When Pb3S2Se (I4/mmm) (under an applied pressure of 4 GPa) is calculated with MACE-MPA-0 (machine-learned potential), the atomic volume is 26.4 Å³/atom.